Calculated properties

compound & symmetry & method & result \\
\hline
orthorhombic potassium zirconium selenide KZr$_{2}$Se$_{6}$ & Immm & r2SCAN+rVV10 & K 3p PDOS per atom integrated over occupied states 6.0; band center ε_3p − E$_{F}$ of occupied K states -14.63 eV; Zr 4d PDOS per atom integrated over occupied states 2.7; Se 4p PDOS per atom integrated over occupied states 4.5; band center ε_4p − E$_{F}$ of occupied Se states -3.32 eV \\
monoclinic barium gold zinc nitride Ba$_{6}$AuZn$_{2}$N & P2$_{1}$/c & r2SCAN meta-GGA & N 2p PDOS per atom integrated over occupied states 4.8; band center ε_2p − E$_{F}$ of occupied N states -1.96 eV \\